DFT results

marcasite sodium superoxide; r2SCAN and HSE06; maximum polar-mode LO frequency ω_LO 339 cm-1
K2ZnTe2 (Ibam); r2SCAN+rVV10; energy above the convex hull 0.0 meV per atom; cohesive energy per atom 2.74 eV/atom; theoretical density 3.81 g/cm3; formation energy E_f calculated with spin–orbit coupling (SOC) -1.023 eV/atom
disodium cyanamide (C2/m, No. 12), conduction-band electrons; r2SCAN with spin–orbit coupling; 600 K Seebeck coefficient when doped to 1e+18 carriers per cubic centimeter -537 μV/K; 600 K Seebeck coefficient when doped to 1e+19 carriers per cubic centimeter -340 μV/K; 600 K Seebeck coefficient when doped to 1e+20 carriers per cubic centimeter -157 μV/K; 600 K Seebeck coefficient when doped to 1e+21 carriers per cubic centimeter -43 μV/K
scandium chromium vanadium oxide (Sc2CrVO6) (R3, No. 146), T/K = 600; r2SCAN+U; a-axis lattice thermal conductivity of a single 100 nm grain 5.5 W m-1 K-1; intragrain lattice thermal conductivity along b for a grain size of 100 nm 5.5 W m-1 K-1; c-axis lattice thermal conductivity of a single 100 nm grain 4.8 W m-1 K-1